Within r2SCAN+rVV10, NbV₄Ir (space group No. 216) (using the NbV₄Co cell parameters) is found to have a D(E) averaged from about 0.2 eV below to about 0.2 eV above E_F of 1.210 states/eV per atom. InGe₂Te₃ (space group No. 71) (+3% biaxial strain in (001), no Poisson relaxation) was studied in GGA-PBEsol, where its D(E) averaged from about 0.2 eV below to about 0.2 eV above E_F equals 0.391 states/eV per atom, its E_strain equals 17.46 meV per atom and its average in-plane normal stress (+ tensile, − compressive) equals 3.240 GPa. Pd₇Cd (space group No. 225) was studied in r²SCAN (remark: doubtful), where its D(E) averaged from about 0.2 eV below to about 0.2 eV above E_F equals 1.510 states/eV per atom. HfPdCuIn (space group No. 216) was studied in GGA-PBEsol, where its D(E) averaged from about 0.2 eV below to about 0.2 eV above E_F equals 0.375 states/eV per atom, its Fermi velocity averaged over the Fermi surface equals 5.226 10⁵ m/s, its G_H equals 43.36 GPa, its polycrystalline Young's modulus (Hill) equals 118.8 GPa, its c11 equals 174.7 GPa and its c12 equals 141.0 GPa. Cs₂RhF₅ (space group No. 123) was studied in WC (remark: doubtful), where its D(E) averaged from about 0.2 eV below to about 0.2 eV above E_F equals 0.860 states/eV per atom and its spin polarization P close to the Fermi level equals -13.13 %. CaNbO₃ (space group No. 221) (using the CaVO₃ cell parameters) was studied in SCAN+rVV10, where its D(E) averaged from about 0.2 eV below to about 0.2 eV above E_F equals 0.188 states/eV per atom. Within GGA-PBEsol, ZrNbGe₂ (space group No. 187) (at a pressure of 5 GPa) is found to have a D(E) averaged from about 0.2 eV below to about 0.2 eV above E_F of 0.528 states/eV per atom and a Fermi velocity averaged over the Fermi surface of 5.123 10⁵ m/s. Within rev-vdW-DF2, Ca₅PdAg₄ (space group No. 123) is found to have a D(E) averaged from about 0.2 eV below to about 0.2 eV above E_F of 0.602 states/eV per atom.